{"compound": "Ruddlesden-Popper Ba2ZrO4", "space_group": "No. 139", "system": "Ti-for-Zr substitution, 1 in 5", "method": "HSEsol", "calculated widest band gap in the vicinity of the Fermi level [eV]": 4.181, "calculated HOMO-LUMO energy gap ΔE_HL [eV]": 4.181}
{"compound": "Mg2BN2Br", "system": "(010) thin film, about 10 Å thick, with P for the outermost B", "method": "DFT-PBEsol", "calculated direct band gap [eV]": 1.918}
{"compound": "PbZrO3", "space_group": "Pbam", "method": "r²SCAN+rVV10", "E_form [eV atom⁻¹]": -2.8}
{"compound": "(100)-oriented TiTa2W2Mo4 surface", "space_group": "No. 12", "system": "6.4 Å film", "method": "DFT-HSE06", "calculated electronic band gap [eV]": 0.0}
{"compound": "(101)-oriented SrCu4Sn2 surface", "space_group": "No. 140", "system": "14.0 Å film", "method": "SOGGA", "remark": "doubtful: it includes the strain energy of another functional's geometry", "γ_surf [J m-2]": 1.1}
{"compound": "Ti2WCu4Al", "space_group": "No. 11", "method": "DFT-r2SCAN", "lattice constant a [Å]": 5.875, "b [Å]": 3.311, "lattice constant c [Å]": 11.37, "calculated density [g/cc]": 8.416, "average nearest-neighbor distance [Å]": 2.559, "lattice parameter β (conventional cell) [°]": 90.06}
{"compound": "Ca2PtP", "system": "(010) thin film, about 9 Å thick (on the ordered crystal's own axes)", "method": "DFT-HSE06", "calculated electronic band gap [eV]": 0.0}
{"compound": "stannite Cu2HgGeS4", "space_group": "I-42m", "system": "Se substituting for Ge, 1 in 5", "method": "optB88-vdW", "remark": "doubtful: it includes the strain energy of another functional's geometry", "substitution energy [eV]": 2.3}